{"compound": "Y4BiSbS3", "space_group": "P-6m2", "method": "DFT-r2SCAN", "remark": "doubtful: it includes the strain energy of another functional's geometry", "energy of mixing from Y4Sb2S3 and Y4Bi2S3 in the P-6m2 structure [meV/atom]": 0.996}